Computed values

Calculations on SrGa₂Al(001) surface (space group Pnma) (11.4 Å film) with r2SCAN yield a γ_surf of 0.9 J/m2. With MACE-MPA-0 (machine-learned potential), we obtain for Cr₂Rh₅(001) surface (space group C2/c) (13.5 Å film) a γ_surf of 2.5 J/m2. Calculations on YS₂(001) surface (space group P2₁/c) (3.9 Å film) with TM (remark: doubtful: it includes the strain energy of another functional's geometry) yield a γ_surf of 0.6 J/m2. Calculations on NiAg₂Al₄(100) surface (space group I4mm) (5.7 Å film) with PET-OMat-S (machine-learned potential) (remark: doubtful: the cells may differ in a second way, such as a distortion that only some of them made, so their differences needn't come from the stated change) yield a γ_surf of 0.9 J/m2. With MS-PBEl, we obtain for CeSF(100) surface (space group P4/nmm) (13.6 Å film) (remark: doubtful: it includes the strain energy of another functional's geometry) a γ_surf of 0.5 J/m2. Calculations on the (100) surface of TaZn8 (space group I4/mmm) (8.2 Å film) with r2SCAN+SOC (remark: doubtful: it includes the strain energy of another functional's geometry) yield a γ_surf of 1.0 J/m2. With r2SCAN, we obtain for Zr₅MoRh₄(110) surface (space group P4/mmm) (4.7 Å film) a γ_surf of 1.7 J/m2. With PBEsol, we obtain for the (11-20) surface of LuTeH (space group P-6m2) (7.7 Å film) a γ_surf of 0.9 J/m2. Calculations on Ca₄FeO₅(110) surface (space group I4/m) (10.4 Å film) with r2SCAN+rVV10 (remark: doubtful: it includes the strain energy of another functional's geometry) yield a γ_surf of 1.3 J/m2. With WC, we obtain for the (110) face of tetrataenite (FeNi) (5.2 Å film) a γ_surf of 3.1 J/m2. With MS-B86bl, we obtain for the (100) surface of Na5H4F (space group C2/m) (9.7 Å film) (remark: doubtful: it includes the strain energy of another functional's geometry) a γ_surf of 0.7 J/m2. With HSE03, we obtain for Y₂Pt₆P(0001) surface (space group R-3m) (22.7 Å film) (remark: doubtful: it includes the strain energy of another functional's geometry) a γ_surf of 1.0 J/m2. Calculations on ZrNiGe half-Heusler(110) surface (8.2 Å film) with vdW-DF (remark: doubtful: it includes the strain energy of another functional's geometry) yield a γ_surf of 2.1 J/m2. With rMS-RPBEl, we obtain for the (110) surface of LiZrRhPb (space group F-43m) (9.2 Å film) (remark: doubtful: it includes the strain energy of another functional's geometry) a γ_surf of 1.4 J/m2. Calculations on Ag₂CuInS₄(100) surface (space group I-4) (5.6 Å film) with PET-OMAD-S (machine-learned potential) yield a γ_surf of 0.4 J/m2. Calculations on La₂Au(001) surface (space group Pnma) (14.1 Å film) with HSE06 (remark: doubtful: it includes the strain energy of another functional's geometry) yield a γ_surf of 0.8 J/m2.